Calculated properties

underdense amorphous InGaZnO<sub>4</sub> of density 4.75 g/cm³, O atom (neighbours Ga at 1.99 Å (which has 5 O), Ga at 2.00 Å (5 O), In at 2.22 Å (5 O), In at 2.27 Å (6 O)), quenched structure 5, no defects, broadening of 1 eV, energy axis shifted so the ZnO peak matches experiment / r2SCAN with a full core hole (remark: such values missed their lab check; a learned potential made the glass) / O K-edge XANES onset energy at σ = 0.25 Mb 531.83 eV / spectral centroid E<sub>c</sub> of the oxygen K-edge absorption in the range 528 to 548 eV 538.57 eV / location of the 1st of 3 maxima in the O K-edge absorption cross-section 534.7 eV / E<sub>peak</sub> (O K-edge XAS, 2nd of 3 peaks) 537.7 eV / position of the 3rd of 3 oxygen K-edge X-ray absorption peaks 539.8 eV
a-In-Zn-O (cation ratio In:Zn = 1:2), O atom (of a hydroxyl; neighbours Zn at 2.02 Å (which has 4 O), In at 2.15 Å (6 O), In at 2.26 Å (6 O); H at 1.003 Å; 1.0 Å from the defect) at interstitial H (charge +1; as a hydroxyl; nearest metals Zn at 2.2 Å, Zn at 2.5 Å, In at 2.6 Å, In at 2.6 Å and In at 2.8 Å), 1 eV smearing, energy calibration from the experimental ZnO peak position / r2SCAN with a full core hole (remark: such values missed their lab check; a learned potential made the glass) / O K-edge XANES onset energy at σ = 0.25 Mb 533.49 eV / spectral centroid E<sub>c</sub> of the oxygen K-edge absorption in the range 528 to 548 eV 539.68 eV / location of the 1st of 2 maxima in the O K-edge absorption cross-section 534.8 eV / E<sub>peak</sub> (O K-edge XAS, 2nd of 2 peaks) 539.1 eV
a-In-Zn-O (cation ratio In:Zn = 2:1), O atom (neighbours Zn at 1.98 Å (which has 3 O), Zn at 2.09 Å (5 O), In at 2.20 Å (6 O), In at 2.23 Å (5 O); 2.45 Å from the defect) at an O vacancy (charge 0; the missing O was bonded to 3 In and 1 Zn; nearest metals In at 1.7 Å, Zn at 1.8 Å, In at 2.2 Å, In at 3.0 Å and In at 3.3 Å), 1 eV smearing, energy calibration from the experimental ZnO peak position / r2SCAN with half a core hole (remark: such values missed their lab check; a learned potential made the glass; it may ionize in a larger cell) / O K-edge XANES onset energy at σ = 0.25 Mb 530.69 eV / spectral centroid E<sub>c</sub> of the oxygen K-edge absorption in the range 528 to 548 eV 538.23 eV / location of the 1st of 2 maxima in the O K-edge absorption cross-section 534.4 eV / E<sub>peak</sub> (O K-edge XAS, 2nd of 2 peaks) 537.8 eV